DFT results

PbLa2CuO6 in P21/c | r2SCAN | density: 7.77 g/cm³ | energy above competing phases: 78 meV/atom | cohesive energy: 5.45 eV/atom
FeAu(CN)2 in R3m | r2SCAN | volume: 14 Å³/atom
LaPdO3 in R-3c | PBEsol | net moment: 0.0 μB/atom
Na6NiCl8 in Fm-3m | r2SCAN+U | volume: 23 Å³/atom
ThMn12-type YFe12 | r2SCAN | energy of formation: 0.0 eV/atom
Cu2MnAl Heusler alloy | PBE | density: 6.65 g/cm³ | energy above competing phases: 67 meV/atom | cohesive energy: 3.71 eV/atom | states at Fermi level: 0.33 per eV per atom; vs experiment: density 6.55 g/cm³ (bcc, 298 K)
BiNiO3 in P21/c | r2SCAN+rVV10 | volume: 11 Å³/atom
Al2(BO3)F3 in R32 | r2SCAN | net moment: 0.0 μB/atom
Bi2Ge2PoTe4 in P3m1 | vdW-DF-cx | volume: 31 Å³/atom
K6CrSbTe3 in P63mc | r2SCANh | density: 2.99 g/cm³
K2CrAs2 in Cmcm | r2SCAN | density: 3.23 g/cm³ | cohesive energy: 2.71 eV/atom
CrSnF4 in I4/mcm | r2SCAN+U | density: 4.64 g/cm³ | energy above competing phases: 131 meV/atom